Computed values

According to DFT (r2SCAN), Ti2MoSn in P4/mmm has a resistivity times mean free path along worst axis of 20.3 ×10⁻¹⁶ Ω m². At the DFT (r2SCAN) level, Ag4AuSb in Pm shows a resistivity times mean free path along worst axis of 17.4 ×10⁻¹⁶ Ω m². According to DFT (r2SCAN), Ti2PtZn2 in I4/mmm has a resistivity times mean free path along worst axis of 13.0 ×10⁻¹⁶ Ω m². At the r²SCAN+rVV10 level, La2AuTe4 in P21/m shows a resistivity times mean free path along worst axis of 378 ×10⁻¹⁶ Ω m². According to DFT (r2SCAN), YbPd2SiP in I4mm has a resistivity times mean free path along worst axis of 15.6 ×10⁻¹⁶ Ω m². According to DFT (r2SCAN), YRhPt2Ge2 in P-3m1 has a resistivity times mean free path along worst axis of 30.4 ×10⁻¹⁶ Ω m². According to DFT (r2SCAN), Ag8Al3 in C2/m has a resistivity times mean free path along worst axis of 11.5 ×10⁻¹⁶ Ω m². At the DFT (r2SCAN) level, Ca4AuZn2 in I4/mmm shows a resistivity times mean free path along worst axis of 18.8 ×10⁻¹⁶ Ω m². At the DFT (r2SCAN) level, NbV2Al2 in C2/m shows a resistivity times mean free path along worst axis of 31.7 ×10⁻¹⁶ Ω m². According to DFT (r2SCAN), Mg3Au4In7 in C2/m has a resistivity times mean free path along worst axis of 16.5 ×10⁻¹⁶ Ω m². According to DFT (r2SCAN), ZrPtP in P-6m2 has a resistivity times mean free path along worst axis of 16.6 ×10⁻¹⁶ Ω m². At the DFT (r2SCAN) level, MgNiZn3 in P1 shows a resistivity times mean free path along worst axis of 20.3 ×10⁻¹⁶ Ω m².